Calculated properties

With HSE, we obtain for W substituting for Sc in Sc3RuGa3Ge2 (space group P31m) (1 in 9) a substitution energy E$_{sub}$ of 3.77 eV.